Relaxed structures from a DFT study of Ag on Ga's site in GaAl3P4 (P-43m)

They can include metastable forms and reference structures, such as a clean host or a free molecule. Learned potentials proposed many of the starting structures, and made any amorphous part.

A periodic cell (AgAl18Ga5P24, charge -2), relaxed in r2SCAN:
48
Lattice="-5.4726 -5.4726 5.4726 -5.4726 5.4726 5.4726 -5.4726 0 -10.9453" pbc="T T T"
P -6.827 1.354 -6.86
Ga -5.46 0.006 -5.499
Al -8.213 2.728 -5.522
Al -8.218 -2.735 -5.44
P -6.82 -1.346 -4.107
P -9.579 1.375 -4.107
P -12.362 4.039 -4.053
P -9.519 -4.04 -4.045
Al -10.915 -2.735 -2.746
Al -5.468 -2.724 -2.731
Al -13.689 -0.043 -2.726
Al -8.215 0.01 -2.747
Al -2.725 0.041 -2.736
Al -10.99 2.726 -2.735
P -6.832 -4.095 -1.352
P -4.083 -1.374 -1.376
P -9.582 -1.342 -1.353
P -6.839 1.376 -1.378
P -9.569 4.094 -1.384
P -12.328 1.352 -1.346
Al -8.207 -2.715 -0.002
Ga -10.964 0.004 0.016
Ga -5.45 0.006 -0.024
Al -8.208 2.746 -0.003
P -9.583 -4.094 1.348
P -6.832 -1.339 1.346
P -4.086 1.353 1.342
P -12.331 -1.373 1.37
P -9.576 1.375 1.371
P -6.846 4.094 1.377
Al -10.948 -2.724 2.725
Al -5.5 -2.735 2.738
Al -13.69 0.041 2.73
Al -8.201 0.009 2.74
Al -2.726 -0.044 2.721
Al -5.426 2.726 2.73
P -6.895 -4.04 4.038
P -4.053 4.038 4.045
P -4.109 -1.37 4.107
P -9.594 -1.348 4.1
P -6.837 1.374 4.102
Al -8.197 -2.736 5.433
Ga -10.954 0.004 5.491
Ga -5.471 -0.015 5.47
Al -8.202 2.728 5.515
Ag -5.471 5.47 5.47
P -6.834 -1.37 6.832
P -9.588 1.353 6.853

A periodic cell (AgAl18Ga5P24), relaxed in r2SCAN:
48
Lattice="-5.4726 -5.4726 5.4726 -5.4726 5.4726 5.4726 -5.4726 0 -10.9453" pbc="T T T"
P -6.881 1.383 -6.838
Al -8.214 -2.79 -5.473
Ga -5.514 -0.005 -5.498
Al -8.205 2.803 -5.473
P -4.147 1.372 -4.15
P -12.265 -1.416 -4.148
P -6.864 -1.383 -4.114
P -9.588 1.418 -4.123
P -9.477 -4.163 -4.003
Al -13.58 0.01 -2.816
Al -8.224 0.018 -2.766
Al -2.81 -0.017 -2.821
Al -10.932 -2.785 -2.74
Al -10.942 2.797 -2.741
P -14.936 -1.305 -1.48
P -9.565 -1.372 -1.39
P -4.126 -1.36 -1.393
P -12.282 1.374 -1.389
P -6.85 1.362 -1.38
P -9.567 4.11 -1.35
Al -8.209 -2.736 -0.003
Ga -10.924 -0.001 -0.005
Ga -5.487 -0.003 -0.001
Al -8.207 2.726 -0.003
P -6.847 4.112 1.344
P -12.288 -1.356 1.386
P -6.848 -1.374 1.382
P -9.563 1.363 1.377
P -4.134 1.376 1.382
P -1.479 -1.303 1.474
Al -5.482 -2.787 2.733
Al -10.935 -2.741 2.737
Al -10.954 2.73 2.73
Al -5.473 2.798 2.734
Al -13.607 -0.015 2.815
Al -8.191 0.016 2.759
Al -2.833 0.015 2.808
P -6.942 -4.165 3.998
P -9.551 -1.382 4.108
P -4.148 -1.417 4.139
P -12.271 1.373 4.145
P -6.829 1.418 4.117
Al -8.202 -2.789 5.463
Ga -10.902 -0.002 5.488
Ga -5.471 0.014 5.468
Al -8.209 2.802 5.468
Ag -5.471 5.455 5.469
P -9.533 1.38 6.834

A periodic cell (AgAl18Ga5P24, atomic moments summing to 1.1 μB), relaxed in r2SCAN:
48
Lattice="-5.4726 -5.4726 5.4726 -5.4726 5.4726 5.4726 -5.4726 0 -10.9453" pbc="T T T"
P -6.827 1.35 -6.85
Al -8.176 -2.722 -5.501
Ga -5.455 -0.007 -5.485
Al -8.174 2.736 -5.491
P -9.493 -4.06 -4.079
P -6.835 -1.356 -4.113
P -9.568 1.393 -4.122
Al -10.953 -2.746 -2.753
Al -13.63 0.004 -2.772
Al -8.211 0.015 -2.753
Al -10.945 2.763 -2.762
Al -2.761 -0.014 -2.741
P -6.84 -4.097 -1.368
P -14.925 -1.385 -1.44
P -9.566 -1.372 -1.388
P -4.121 -1.379 -1.373
P -12.289 1.373 -1.385
P -6.842 1.367 -1.368
P -9.564 4.102 -1.381
Al -8.208 -2.731 -0.003
Ga -10.936 -0.004 -0.01
Ga -5.478 -0.006 0.002
Al -8.207 2.736 -0.002
P -9.576 -4.096 1.363
P -12.293 -1.376 1.366
P -6.848 -1.373 1.382
P -1.488 -1.382 1.435
P -9.572 1.368 1.363
P -4.128 1.373 1.377
P -6.85 4.105 1.375
Al -10.939 -2.737 2.742
Al -5.463 -2.747 2.748
Al -13.654 -0.016 2.735
Al -8.203 0.016 2.747
Al -10.95 2.735 2.724
Al -2.785 0.007 2.764
Al -5.469 2.764 2.755
P -6.927 -4.059 4.077
P -9.579 -1.355 4.104
P -4.123 -1.37 4.122
P -6.845 1.394 4.116
Al -8.24 -2.719 5.494
Ga -10.957 -0.007 5.477
Ga -5.47 0.015 5.468
Al -8.239 2.737 5.485
Ag -5.471 5.399 5.465
P -6.818 -1.368 6.814
P -9.588 1.351 6.847

A periodic cell (AgAl18Ga5P24, charge +2, atomic moments summing to 1.1 μB), relaxed in r2SCAN:
48
Lattice="-5.4726 -5.4726 5.4726 -5.4726 5.4726 5.4726 -5.4726 0 -10.9453" pbc="T T T"
P -6.853 1.373 -6.832
Al -8.183 -2.736 -5.51
Ga -5.481 -0.013 -5.476
Al -8.186 2.757 -5.434
P -6.851 -1.376 -4.106
P -9.574 1.384 -4.115
P -9.484 -4.098 -4.017
Al -13.613 0.042 -2.795
Al -8.207 0.007 -2.751
Al -2.796 -0.043 -2.8
Al -10.968 -2.737 -2.721
Al -5.466 2.724 -2.731
Al -10.892 2.756 -2.73
P -14.957 -1.369 -1.451
P -6.822 -4.094 -1.355
P -9.555 -1.374 -1.384
P -4.131 -1.363 -1.382
P -12.289 1.376 -1.384
P -6.845 1.365 -1.373
P -9.565 4.109 -1.352
Al -8.208 -2.745 -0.003
Ga -10.917 -0.005 -0.005
Ga -5.494 -0.005 -0.003
Al -8.206 2.721 -0.003
P -9.596 -4.096 1.346
P -6.847 4.114 1.345
P -12.281 -1.36 1.374
P -6.856 -1.374 1.376
P -9.567 1.368 1.37
P -4.128 1.377 1.379
P -1.464 -1.376 1.456
Al -5.449 -2.738 2.713
Al -8.207 0.004 2.742
Al -10.951 2.724 2.723
Al -5.521 2.76 2.723
Al -13.616 -0.046 2.792
Al -2.8 0.043 2.788
P -6.937 -4.095 4.016
P -9.566 -1.375 4.096
P -4.129 -1.387 4.121
P -6.84 1.384 4.107
Al -8.224 2.756 5.426
Ag -5.475 -5.463 5.474
Al -8.233 -2.734 5.499
Ga -10.93 -0.01 5.463
Ga -5.472 0.021 5.47
P -6.817 -1.384 6.818
P -9.563 1.373 6.83

A periodic cell (AgAl18Ga5P24, charge +4), relaxed in r2SCAN:
48
Lattice="-5.4726 -5.4726 5.4726 -5.4726 5.4726 5.4726 -5.4726 0 -10.9453" pbc="T T T"
P -6.842 1.367 -6.834
Ag -10.945 -5.436 -5.463
Al -8.155 -2.706 -5.526
Ga -5.467 -0.019 -5.472
Al -8.18 2.731 -5.414
P -12.298 -1.376 -4.116
P -6.842 -1.358 -4.1
P -9.569 1.367 -4.109
P -9.467 -4.075 -4.036
Al -2.8 -0.056 -2.791
Al -13.624 0.053 -2.781
Al -10.979 -2.728 -2.718
Al -8.201 0 -2.738
Al -5.465 2.712 -2.726
Al -10.867 2.753 -2.738
P -6.822 -4.085 -1.361
P -14.97 -1.387 -1.421
P -9.545 -1.376 -1.376
P -4.142 -1.358 -1.373
P -12.285 1.384 -1.387
P -6.844 1.374 -1.364
P -9.562 4.118 -1.356
Al -8.206 -2.758 -0.003
Ga -10.915 -0.012 -0.012
Ga -5.505 -0.006 0.001
Al -8.204 2.724 -0.006
P -9.594 -4.09 1.349
P -6.85 4.121 1.35
P -12.272 -1.36 1.366
P -6.859 -1.38 1.372
P -1.46 -1.398 1.423
P -9.565 1.38 1.361
P -4.13 1.381 1.385
Al -5.436 -2.731 2.71
Al -8.213 -0.008 2.727
Al -10.954 2.716 2.714
Al -5.55 2.752 2.73
Al -13.61 -0.059 2.781
Al -2.791 0.048 2.776
P -6.943 -4.082 4.038
P -9.576 -1.363 4.087
P -4.122 -1.381 4.115
P -6.849 1.364 4.104
Al -8.237 2.731 5.404
Al -8.255 -2.711 5.517
Ga -10.942 -0.02 5.457
Ga -5.471 0.016 5.47
P -9.577 1.365 6.831

A periodic cell (AgAl18Ga5P24, charge -1, atomic moments summing to 0.6 μB), relaxed in r2SCAN:
48
Lattice="-5.4726 -5.4726 5.4726 -5.4726 5.4726 5.4726 -5.4726 0 -10.9453" pbc="T T T"
P -6.857 1.368 -6.847
Al -8.215 -2.766 -5.456
Ga -5.489 -0.003 -5.501
Al -8.208 2.77 -5.496
P -6.845 -1.363 -4.111
P -9.583 1.398 -4.117
P -4.131 1.374 -4.141
P -9.496 -4.101 -4.02
Al -13.631 -0.017 -2.773
Al -8.219 0.016 -2.756
Al -2.77 0.014 -2.782
Al -10.926 -2.762 -2.742
Al -5.478 -2.732 -2.736
Al -10.963 2.763 -2.738
P -9.573 -1.358 -1.375
P -4.106 -1.365 -1.387
P -12.302 1.363 -1.369
P -6.842 1.37 -1.38
P -9.565 4.102 -1.368
Al -8.208 -2.725 -0.002
Ga -10.943 -0.002 0.004
Ga -5.472 -0.002 -0.011
Al -8.207 2.734 -0.003
P -12.309 -1.363 1.382
P -6.84 -1.359 1.369
P -9.573 1.371 1.374
P -4.114 1.363 1.362
P -6.849 4.103 1.361
P -1.452 -1.37 1.452
Al -5.488 -2.763 2.736
Al -10.938 -2.732 2.731
Al -8.196 0.016 2.749
Al -5.451 2.764 2.731
Al -13.645 0.016 2.776
Al -2.783 -0.013 2.767
P -6.922 -4.102 4.015
P -9.57 -1.363 4.105
P -4.127 -1.395 4.125
P -12.285 1.375 4.137
P -6.832 1.398 4.11
Al -8.201 -2.764 5.449
Ga -10.927 -0.001 5.492
Ga -5.471 -0.002 5.468
Al -8.206 2.768 5.489
Ag -5.471 5.461 5.469
P -6.813 -1.394 6.812
P -9.557 1.367 6.842
P -9.491 -1.372 9.487

A periodic cell (AgAl18Ga5P24, charge +1, atomic moments summing to 0.5 μB), relaxed in r2SCAN:
48
Lattice="-5.4726 -5.4726 5.4726 -5.4726 5.4726 5.4726 -5.4726 0 -10.9453" pbc="T T T"
P -9.613 -1.381 -6.802
P -6.847 1.381 -6.829
Al -8.193 -2.749 -5.501
Ga -10.938 0.042 -5.475
Ga -5.477 -0.008 -5.476
Al -8.176 2.789 -5.464
Ag -10.937 5.302 -5.478
P -9.507 -4.122 -4.057
P -12.261 -1.381 -4.148
P -6.855 -1.372 -4.11
P -9.574 1.426 -4.122
Al -13.574 0.038 -2.829
Al -8.213 0.026 -2.761
Al -2.776 -0.032 -2.777
Al -10.954 -2.756 -2.743
Al -10.924 2.795 -2.738
P -14.894 -1.318 -1.495
P -6.825 -4.09 -1.359
P -9.555 -1.373 -1.396
P -4.13 -1.359 -1.382
P -12.282 1.385 -1.391
P -6.838 1.368 -1.372
P -9.557 4.115 -1.354
Al -8.204 -2.731 0
Ga -10.915 0.007 -0.014
Ga -5.485 0.002 0.008
Al -8.2 2.729 -0.002
P -6.842 4.121 1.348
P -9.584 -4.094 1.356
P -12.272 -1.353 1.376
P -6.846 -1.375 1.393
P -9.562 1.37 1.37
P -4.125 1.386 1.386
P -1.51 -1.317 1.491
Al -5.448 -2.757 2.74
Al -10.93 -2.737 2.744
Al -10.949 2.734 2.724
Al -5.481 2.795 2.732
Al -13.627 -0.032 2.773
Al -8.191 0.024 2.756
Al -2.827 0.044 2.823
P -6.901 -4.123 4.056
P -9.549 -1.371 4.106
P -6.83 1.425 4.117
Al -8.211 -2.748 5.495
Ga -10.924 -0.002 5.467
Al -8.225 2.786 5.461
P -9.557 1.379 6.829

A periodic cell (AgAl18Ga5P24, charge +1, atomic moments summing to 1.6 μB), relaxed in r2SCAN:
48
Lattice="-5.4726 -5.4726 5.4726 -5.4726 5.4726 5.4726 -5.4726 0 -10.9453" pbc="T T T"
P -6.834 1.366 -6.842
Al -8.181 -2.71 -5.5
Ga -5.464 -0.005 -5.474
Al -8.189 2.723 -5.447
P -6.834 -1.363 -4.103
P -9.57 1.363 -4.106
P -9.503 -4.035 -4.038
Al -2.759 -0.02 -2.765
Al -10.964 -2.711 -2.719
Al -8.199 0.003 -2.74
Al -10.909 2.722 -2.722
Al -5.472 2.731 -2.735
P -6.834 -4.093 -1.365
P -9.562 -1.361 -1.371
P -4.11 -1.369 -1.378
P -12.306 1.366 -1.366
P -6.84 1.371 -1.369
P -9.569 4.106 -1.367
Al -8.207 -2.735 -0.004
Ga -10.936 -0.007 0.005
Ga -5.478 -0.005 -0.013
Al -8.208 2.732 -0.004
P -9.58 -4.093 1.357
P -12.304 -1.369 1.372
P -6.85 -1.362 1.364
P -1.439 -1.439 1.436
P -9.574 1.372 1.363
P -4.109 1.367 1.363
P -6.846 4.106 1.359
Al -5.45 -2.711 2.711
Al -8.215 0.002 2.731
Al -10.945 2.733 2.727
Al -5.507 2.723 2.716
Al -13.654 -0.019 2.757
Al -2.756 0.024 2.752
P -6.911 -4.036 4.032
P -9.579 -1.365 4.094
P -4.106 -1.366 4.104
P -6.845 1.362 4.1
Al -8.226 2.721 5.44
Ag -5.474 -5.466 5.475
Al -8.231 -2.71 5.493
Ga -10.948 -0.008 5.465
Ga -5.471 0.007 5.469
P -6.837 -1.362 6.837
P -9.583 1.365 6.837
Al -8.187 0.027 8.188
P -9.51 -1.432 9.509

A periodic cell (AgAl18Ga5P24, charge +3, atomic moments summing to 0.5 μB), relaxed in r2SCAN:
48
Lattice="-5.4726 -5.4726 5.4726 -5.4726 5.4726 5.4726 -5.4726 0 -10.9453" pbc="T T T"
P -6.843 1.371 -6.832
Al -8.171 -2.725 -5.523
Ga -5.47 -0.019 -5.473
Ag -10.944 5.451 -5.472
Al -8.176 2.743 -5.429
P -12.287 -1.376 -4.128
P -6.848 -1.368 -4.106
P -9.573 1.387 -4.116
P -9.486 -4.078 -4.042
Al -2.787 -0.058 -2.784
Al -13.61 0.045 -2.803
Al -8.204 0.008 -2.751
Al -10.975 -2.736 -2.725
Al -5.468 2.72 -2.727
Al -10.89 2.755 -2.737
P -6.83 -4.089 -1.366
P -14.94 -1.366 -1.449
P -9.549 -1.372 -1.384
P -4.137 -1.365 -1.379
P -12.291 1.379 -1.39
P -6.841 1.366 -1.364
P -9.566 4.11 -1.356
Al -8.207 -2.748 -0.003
Ga -10.921 -0.006 -0.012
Ga -5.491 -0.007 0.002
Al -8.206 2.719 -0.004
P -6.848 4.114 1.349
P -9.588 -4.092 1.357
P -12.275 -1.359 1.371
P -6.858 -1.374 1.381
P -9.569 1.369 1.362
P -4.126 1.379 1.386
P -1.482 -1.372 1.45
Al -5.44 -2.741 2.719
Al -8.208 0.005 2.743
Al -10.95 2.721 2.717
Al -5.526 2.756 2.728
Al -13.626 -0.06 2.775
Al -2.803 0.044 2.795
P -6.934 -4.082 4.043
P -9.571 -1.366 4.095
P -4.131 -1.379 4.123
P -6.842 1.387 4.11
Al -8.235 2.744 5.424
Al -8.245 -2.723 5.512
Ga -10.943 -0.018 5.461
Ga -5.471 0.022 5.47
P -9.574 1.37 6.83

A periodic cell (AgAl36Ga11P48, charge -2), relaxed in r2SCAN:
96
Lattice="5.4726 10.9453 5.4726 5.4726 5.4726 -10.9453 -5.4726 10.9453 -5.4726" pbc="T T T"
P 1.364 15.045 -12.331
Al 2.724 13.683 -10.959
Ga -0.004 16.412 -10.962
Al 2.735 19.154 -10.951
P 4.103 9.562 -9.579
P 1.371 12.309 -9.581
P -1.37 15.043 -9.578
P 4.109 15.035 -9.585
P 1.369 17.782 -9.576
P 4.107 20.518 -9.579
Al 5.51 8.196 -8.218
Al 2.739 10.928 -8.22
Al -0.008 13.663 -8.211
Al 5.483 13.682 -8.198
Al 2.744 16.406 -8.219
Al 5.482 19.151 -8.209
Al 2.738 21.888 -8.205
Al 5.426 24.63 -8.22
P 4.097 6.839 -6.857
P 1.369 15.039 -6.857
P 1.368 9.57 -6.842
P 6.833 9.593 -6.825
P -1.384 12.312 -6.848
P 4.096 12.308 -6.844
P 6.857 15.04 -6.84
P 4.105 17.778 -6.848
P 1.369 20.515 -6.841
P 6.833 20.533 -6.843
P 4.099 23.245 -6.823
Al 2.735 8.19 -5.48
Ga -0.018 10.938 -5.477
Ga 5.467 10.942 -5.457
Al 2.735 13.678 -5.474
Ga 0.015 16.415 -5.479
Ga 5.493 16.411 -5.473
Al 8.218 19.137 -5.513
Al 2.752 19.153 -5.47
Ga 5.471 21.881 -5.482
Al -2.746 13.668 -5.435
Al 8.217 13.681 -5.425
P 1.364 6.836 -4.101
P -1.386 9.572 -4.109
P 4.088 9.567 -4.103
P 1.369 12.309 -4.105
P 6.818 12.297 -4.091
P -4.054 12.367 -4.053
P 4.105 15.043 -4.105
P 9.522 14.993 -4.053
P -1.352 15.065 -4.113
P 1.383 17.77 -4.128
P 6.859 17.778 -4.101
P 4.133 20.517 -4.118
Al -2.753 10.98 -2.753
Al 2.725 5.456 -2.733
Al -0.014 8.211 -2.748
Al 5.471 8.205 -2.738
Al 2.726 10.934 -2.729
Al -0.006 13.681 -2.738
Al 5.476 13.681 -2.722
Al -2.726 16.416 -2.726
Al 2.741 16.415 -2.735
Al 8.216 16.363 -2.743
Al 5.479 19.137 -2.748
Al 0.048 19.154 -2.729
Al 2.73 21.837 -2.73
P 1.366 4.089 -1.37
P -1.375 6.84 -1.375
P 4.101 6.836 -1.377
P 1.361 9.563 -1.363
P -1.364 12.311 -1.364
P 4.097 12.307 -1.369
P 1.367 15.045 -1.367
P -1.372 17.801 -1.373
P 4.121 17.772 -1.374
P 1.419 20.467 -1.425
P 6.829 15.044 -1.34
Ga -0.002 5.459 -0.002
Al 2.748 8.209 0.01
Ga 5.471 10.938 0.018
Ga 0 10.957 0
Al 2.736 13.679 0.009
Al 8.197 13.663 0.007
Ga 0 16.434 -0.001
Ga 5.463 16.409 -0.002
Al 2.724 19.157 -0.047
Ag 0 21.887 0
P 1.37 6.839 1.37
P 4.106 9.567 1.383
P 1.362 12.305 1.362
P 6.844 12.305 1.386
P 4.103 15.061 1.36
P 1.37 17.801 1.37
Al 5.433 13.665 2.745
Al 2.724 16.413 2.724
Al 2.754 10.976 2.753
P 4.055 12.362 4.053

A periodic cell (AgAl36Ga11P48, atomic moments summing to 1.1 μB), relaxed in r2SCAN:
96
Lattice="5.4726 10.9453 5.4726 5.4726 5.4726 -10.9453 -5.4726 10.9453 -5.4726" pbc="T T T"
Al 0.013 13.684 -13.672
P 1.377 15.045 -12.302
Ga -0.007 10.961 -10.949
Al 2.739 13.676 -10.937
Ga -0.002 16.412 -10.946
Al 2.732 19.156 -10.946
P 4.104 9.559 -9.588
P 1.371 12.309 -9.57
P -1.368 15.046 -9.571
P 4.104 15.05 -9.577
P 1.365 17.788 -9.579
P 4.098 20.532 -9.582
P 6.845 23.263 -9.571
Al 2.726 5.487 -8.21
Al 0 8.215 -8.212
Al 5.475 8.191 -8.217
Al 2.741 10.928 -8.216
Al -2.73 10.964 -8.209
Al 0.007 13.683 -8.205
Al 5.469 13.68 -8.212
Al 2.734 16.42 -8.213
Al 8.172 16.442 -8.24
Al 5.464 19.163 -8.213
Al 2.731 21.896 -8.215
P 4.096 12.313 -6.851
P 6.829 15.058 -6.853
P 9.477 17.826 -6.926
P 4.101 6.84 -6.844
P 1.372 9.571 -6.842
P 6.839 9.578 -6.846
P -1.361 12.318 -6.839
P 1.372 15.055 -6.84
P 4.095 17.796 -6.846
P 1.363 20.529 -6.846
P 6.824 20.538 -6.843
P 4.089 23.266 -6.84
Al 2.732 2.742 -5.467
Ga 0.001 5.483 -5.471
Al -2.715 8.205 -5.453
Al 2.74 8.206 -5.472
Ga 0.007 10.942 -5.47
Ga 5.467 10.947 -5.48
Al -2.731 13.671 -5.462
Al 2.735 13.68 -5.473
Al 8.201 13.692 -5.494
Ga -0.001 16.422 -5.471
Ga 5.466 16.423 -5.476
Al 2.729 19.163 -5.475
Al 8.192 19.156 -5.502
P 1.381 6.837 -4.096
P -1.346 9.571 -4.091
P 4.105 9.579 -4.105
P 1.373 12.315 -4.1
P 6.836 12.322 -4.11
P 9.543 15.005 -4.059
P -1.364 15.056 -4.1
P 4.097 15.056 -4.107
P 1.367 17.798 -4.099
P 6.836 17.792 -4.109
P 4.1 20.524 -4.108
P -4.004 12.323 -4.012
Al -2.737 5.472 -2.736
Al 2.733 5.455 -2.726
Al 0.015 8.202 -2.726
Al 5.471 8.208 -2.738
Al -2.692 10.935 -2.696
Al 2.738 10.944 -2.733
Al 0.005 13.684 -2.734
Al 5.464 13.687 -2.742
Al 2.735 16.425 -2.733
Al -0.011 19.171 -2.728
P 1.362 4.084 -1.363
P -1.368 6.841 -1.367
P 4.1 6.841 -1.371
P 1.377 9.575 -1.362
P 4.103 12.32 -1.371
P 6.833 15.046 -1.367
P 1.367 15.059 -1.37
P -1.375 17.792 -1.375
P 4.112 17.79 -1.374
P 1.429 20.48 -1.385
P -1.35 12.325 -1.35
Ag -0.011 0.102 -0.022
Ga 0 5.463 0.001
Al 2.742 8.208 0.007
Ga 0 10.949 0
Ga 5.47 10.948 0.003
Al 2.734 13.688 -0.002
Ga -0.001 16.428 0
P 1.344 12.329 1.345
P 1.368 6.841 1.367
P 4.098 9.587 1.371
P 6.835 12.319 1.374
P 4.103 15.059 1.36
Al 2.733 5.472 2.733
Al 5.444 13.677 2.734

A periodic cell (AgAl36Ga11P48, charge -1, atomic moments summing to 0.6 μB), relaxed in r2SCAN:
96
Lattice="5.4726 10.9453 5.4726 5.4726 5.4726 -10.9453 -5.4726 10.9453 -5.4726" pbc="T T T"
P 1.441 17.784 -14.961
P 1.372 15.045 -12.307
Al 2.735 13.674 -10.945
Ga -0.001 16.417 -10.947
Al 2.738 19.16 -10.946
P 4.105 9.55 -9.583
P 1.376 12.303 -9.578
P -1.366 15.041 -9.576
P 4.106 15.042 -9.581
P 1.372 17.789 -9.574
P 4.105 20.533 -9.582
Al 5.489 8.182 -8.211
Al 2.742 10.921 -8.216
Al 0.005 13.669 -8.211
Al 5.473 13.677 -8.206
Al 2.742 16.413 -8.214
Al 5.476 19.161 -8.215
Al 2.737 21.896 -8.209
Al 5.451 24.651 -8.214
P -1.369 12.312 -6.852
P 1.369 15.046 -6.85
P 4.103 17.79 -6.853
P 9.499 17.794 -6.91
P 4.094 6.842 -6.836
P 1.37 9.568 -6.839
P 6.839 9.586 -6.837
P 4.096 12.308 -6.847
P 6.837 15.05 -6.849
P 1.365 20.524 -6.846
P 6.838 20.533 -6.849
P 4.098 23.264 -6.839
Al 2.734 8.199 -5.464
Ga -0.004 10.943 -5.474
Ga 5.472 10.95 -5.466
Al -2.748 13.645 -5.454
Al 2.735 13.68 -5.475
Al 8.219 13.718 -5.452
Ga 0.005 16.417 -5.475
Ga 5.477 16.42 -5.475
Al 8.211 19.131 -5.508
Al 2.743 19.158 -5.478
Ga 5.478 21.893 -5.494
P 1.368 6.831 -4.095
P -1.364 9.571 -4.102
P 4.098 9.577 -4.101
P 1.369 12.316 -4.103
P 6.838 12.323 -4.101
P -1.368 15.052 -4.109
P 4.1 15.05 -4.107
P 1.373 17.789 -4.115
P 6.842 17.792 -4.103
P 4.136 20.521 -4.136
P 9.507 15.053 -4.02
Al 2.763 21.867 -2.769
Al 2.729 5.447 -2.73
Al -0.001 8.203 -2.738
Al 5.47 8.207 -2.737
Al -2.706 10.944 -2.706
Al 2.73 10.942 -2.732
Al 0.001 13.687 -2.735
Al 5.469 13.688 -2.73
Al -2.727 16.426 -2.729
Al 2.736 16.425 -2.737
Al 8.174 16.408 -2.708
Al 0.03 19.186 -2.733
Al 5.471 19.151 -2.744
P 1.361 4.075 -1.367
P -1.372 6.837 -1.372
P 4.098 6.834 -1.376
P 1.366 9.569 -1.367
P -1.351 12.322 -1.352
P 4.093 12.319 -1.373
P 1.366 15.06 -1.367
P -1.368 17.819 -1.372
P 4.11 17.786 -1.373
P 1.448 20.514 -1.44
P 6.815 15.047 -1.338
Ga -0.002 5.454 -0.001
Al 2.74 8.205 0.001
Ga 0.001 10.948 0
Ga 5.469 10.948 0.004
Al 2.732 13.689 0.004
Al 8.2 13.675 0.003
Ga 0.001 16.446 0
Ga 5.456 16.419 0.005
Al 2.734 19.179 -0.032
Ag 0.002 21.889 -0.003
P 1.349 12.318 1.348
P 1.368 6.837 1.367
P 4.099 9.576 1.365
P 6.842 12.312 1.372
P 4.1 15.057 1.368
P 1.371 17.817 1.366
Al 2.715 10.961 2.712
Al 5.438 13.651 2.743
Al 2.726 16.421 2.725

A periodic cell (AgAl36Ga11P48, charge +1, atomic moments summing to 1.6 μB), relaxed in r2SCAN:
96
Lattice="5.4726 10.9453 5.4726 5.4726 5.4726 -10.9453 -5.4726 10.9453 -5.4726" pbc="T T T"
Al 0.013 13.67 -13.67
P 1.365 15.051 -12.31
Al 2.728 8.223 -10.912
Ga 0.007 10.953 -10.94
Al -2.728 13.686 -10.946
Al 2.738 13.683 -10.944
Ga 0.002 16.423 -10.939
Ga 5.471 16.415 -10.945
Al 2.737 19.149 -10.942
P 4.107 9.587 -9.572
P 1.374 12.318 -9.573
P 4.104 15.048 -9.578
P -1.367 15.051 -9.579
P 1.372 17.789 -9.572
P 4.104 20.521 -9.575
Al 2.716 5.492 -8.189
Al -0.002 8.213 -8.2
Al 5.452 8.223 -8.192
Al 2.733 10.947 -8.204
Al -2.716 10.966 -8.228
Al 0.006 13.688 -8.213
Al 5.467 13.681 -8.211
Al 2.738 16.415 -8.212
Al 5.472 19.149 -8.21
Al 2.735 21.884 -8.209
P 4.098 6.844 -6.833
P 1.366 9.579 -6.84
P 6.845 9.579 -6.835
P -1.36 12.319 -6.847
P 4.098 12.318 -6.844
P 1.373 15.05 -6.845
P 6.832 15.053 -6.84
P 4.099 17.791 -6.847
P 1.367 20.52 -6.842
P 6.845 20.515 -6.842
P 4.098 23.251 -6.837
Ga 0.006 5.48 -5.465
Al -2.725 8.199 -5.46
Al 2.732 8.215 -5.468
Ag -5.461 10.926 -5.46
Ga 0.006 10.95 -5.47
Ga 5.458 10.944 -5.474
Al -2.72 13.696 -5.492
Al 2.734 13.683 -5.471
Al 8.188 13.668 -5.488
Ga -0.002 16.417 -5.487
Ga 5.461 16.422 -5.473
Al 2.733 19.154 -5.477
P 1.372 6.846 -4.099
P -1.365 9.579 -4.107
P 4.099 9.577 -4.1
P 1.373 12.317 -4.102
P 6.833 12.305 -4.101
P 4.105 15.048 -4.105
P -1.361 15.052 -4.099
P 1.372 17.777 -4.111
P 6.831 17.787 -4.1
P 4.111 20.515 -4.113
P -4.046 12.383 -4.046
P 9.503 14.99 -4.038
Al -0.017 19.14 -2.756
Al 0.035 2.751 -2.745
Al -2.729 5.473 -2.729
Al 2.742 5.474 -2.74
Al 0.003 8.211 -2.734
Al 5.474 8.21 -2.739
Al -2.725 10.933 -2.725
Al 2.732 10.941 -2.735
Al 0.003 13.675 -2.735
Al 5.467 13.681 -2.738
Al 2.737 16.411 -2.737
P 1.374 4.115 -1.366
P -1.369 6.848 -1.369
P 4.102 6.847 -1.375
P 1.367 9.576 -1.367
P -1.367 12.318 -1.366
P 4.098 12.316 -1.375
P 1.37 15.048 -1.367
P 6.833 15.041 -1.361
P -1.372 17.784 -1.371
P 4.107 17.778 -1.372
P 1.433 20.464 -1.443
Ga 0.001 5.482 0.002
Al 2.734 8.208 -0.005
Ga 5.472 10.949 -0.012
Al 2.737 13.676 -0.001
Ga -0.002 16.411 -0.001
P 1.371 6.848 1.371
P 4.106 9.581 1.359
P 1.368 12.315 1.367
P 6.845 12.313 1.36
P 4.104 15.043 1.373
P 1.37 17.779 1.37
Al 2.73 5.469 2.73
Al 2.725 10.928 2.725
P 4.056 12.368 4.055
